{"formula": "MgNbCo2(110)", "sg": "P4/mmm, No. 123", "case": "thickness t = 8.6 Å", "xc": "LDA", "near-Fermi-level density of states (DOS, window half-width ≈ 0.2 eV) [states/eV per atom]": 0.627, "largest single-site spin moment (m_max) [μ_B]": 0.000}